Computed values

When In2Au5Sb2 (No. 2) is calculated with r²SCAN, the Re εr at 633 nm wavelength is -29 and the imaginary relative permittivity (2nk) at 633 nm is 19.
When Zr2RuAl3 (P63/mmc) is calculated with r²SCAN, the Re εr at 633 nm wavelength is 0.99 and the imaginary relative permittivity (2nk) at 633 nm is 22.
When Hf3CoB7 (Cmcm) is calculated with r²SCAN, the Re εr at 633 nm wavelength is 4.8 and the imaginary relative permittivity (2nk) at 633 nm is 19.
We ran r²SCAN on Sn2PdIrLa (No. 129) and found that its Re εr at 633 nm wavelength is -0.99 and its imaginary relative permittivity (2nk) at 633 nm is 15.
We ran r²SCAN+rVV10 on Sn6SbTe3S2 (No. 12) and found that its Re εr at 633 nm wavelength is -5.2 and its imaginary relative permittivity (2nk) at 633 nm is 47.
When Ga5Pt2Mg5 (No. 12) is calculated with r²SCAN, the Re εr at 633 nm wavelength is -14 and the imaginary relative permittivity (2nk) at 633 nm is 22.
When η-Ti3N2 is calculated with r²SCAN, the Re εr at 633 nm wavelength is -2.3 and the imaginary relative permittivity (2nk) at 633 nm is 22.
When ordered Hf1.5Ti0.5CSb (No. 156) is calculated with r²SCAN, the Re εr at 633 nm wavelength is -5.0 and the imaginary relative permittivity (2nk) at 633 nm is 16.